Calculated properties

Formula & Symmetry & System & Functional & Remark & Reciprocal of the direction-averaged inverse hole effective mass [m₀] \\
\hline
monoclinic C10H6B2F4N4 & C2/m & under 2 GPa pressure & HISS & doubtful & 3.083 \\
rhombohedral MgGeN2 (magnesium germanium nitride) & R-3m & - & r²SCAN & - & 0.990 \\
cubic AgBC4As4 & P-43m & - & LMBJ & - & 2.696 \\
monoclinic SnBi4S7 & Cm & - & DFT-LDA & - & 0.439 \\